crystal, space group, functional, result
F₆MgRa₂, I4/mmm, r2SCAN, "electronic permittivity 2.45; lowest optical vibration at Γ 64 cm⁻¹; highest vibration at Γ, with the longitudinal shift 593 cm⁻¹"
spinel CdSe₄Y₂, -, r2SCAN, electronic permittivity 6.40
AsCsO₄Sr, Cmcm, r2SCAN, "electronic permittivity 2.91; lowest optical vibration at Γ 19 cm⁻¹; highest vibration at Γ, with the longitudinal shift 881 cm⁻¹"
BaHf₂PbS₆, Pmn2₁, r2SCAN, electronic permittivity 8.80
HgV₂O₆ (mercury(II) metavanadate), C2/m, r2SCAN, "electronic permittivity 4.99; lowest optical vibration 74 cm⁻¹; highest vibration at Γ, with the longitudinal shift 1010 cm⁻¹; largest principal refractive index 2.34; largest principal Born charge of V 5.93 e"
Li₂WO₄ (lithium tungstate), Pnma, r2SCAN, "electronic permittivity 3.01; lowest optical vibration at Γ -121 cm⁻¹; highest vibration at Γ, with the longitudinal shift 949 cm⁻¹"
double perovskite La₂MgO₆Zr, -, r2SCAN, "electronic permittivity 4.39; lowest optical vibration at Γ 87 cm⁻¹; highest vibration at Γ, with the longitudinal shift 678 cm⁻¹; mean frequency of the polar vibrations 175 cm⁻¹"
AgAs₂CdLa, P3m1, r2SCAN, electronic permittivity 14.76
Li₂PSbSr₂, P6̄m2, r2SCAN, electronic permittivity 7.75
Bi₂BrS₄Y, C2/m, r2SCAN, electronic permittivity 8.54
Cs4BaI6, Immm, r2SCAN, electronic permittivity 3.23
PbIF, Pnma, r2SCAN, electronic permittivity 5.50
ISW, F4̄3m, r2SCAN, "electronic permittivity 8.16; lowest optical vibration at Γ 87 cm⁻¹; highest vibration at Γ, with the longitudinal shift 435 cm⁻¹; polar coupling factor 1/ε∞ − 1/ε0 0.0038"
anti-Ruddlesden-Popper I₂Na₄O, -, r2SCAN, "electronic permittivity 3.21; lowest optical vibration 55 cm⁻¹; highest vibration at Γ, with the longitudinal shift 425 cm⁻¹; frequency of Na in step with its own copies 176 cm⁻¹"
AsSe₂Tl, R3̄m, r2SCAN, electronic permittivity 23.87
NaLi2(NO3)3, C2/c, r2SCAN, "electronic permittivity 2.42; lowest optical vibration 73 cm⁻¹; highest vibration at Γ, with the longitudinal shift 1506 cm⁻¹; polar coupling factor 1/ε∞ − 1/ε0 0.286"